First-principles data

## tetragonal K<sub>3</sub>CuS<sub>2</sub> in P4<sub>2</sub>/mcm, tetragonal
HSEsol results
magnetization M: 0.0 Bohr magnetons per atom

## cubic HfFeIr<sub>2</sub> in Fm-3m, cubic
r²SCAN results
magnetization M: 1.1 Bohr magnetons per atom

## orthorhombic LiOH·H<sub>2</sub>O in Cmc2<sub>1</sub>, orthorhombic
optB86b-vdW results
magnetization M: 0.0 Bohr magnetons per atom

## hexagonal molybdenum mononitride in P6<sub>3</sub>/mmc, hexagonal
r²SCAN results
magnetization M: 0.0 Bohr magnetons per atom